compound  space group  system  theory  remark  enthalpy difference with respect to the Pnma structure [meV atom⁻¹]
Mg<sub>2</sub>SiO<sub>4</sub> (magnesium orthosilicate)  P-3m1  under an applied pressure of 7.5 GPa  MACE-MPA-0 (machine-learned potential)  -  71.80
PdSi (palladium monosilicide)  Pm-3m  under an applied pressure of 1.5 GPa  DFT (PBE)  doubtful: it includes the strain energy of another functional's geometry  265.8